Simulation summary

Task: estimate the r2SCAN+rVV10 result for CaBi<sub>2</sub> [C2/m].
Answer: formation energy -0.5 eV per atom